Al2 Ga1 Zr1 [I4/mmm]
functional: DFT-r2SCAN
phonon-limited resistivity at 300 K: 12 μΩ cm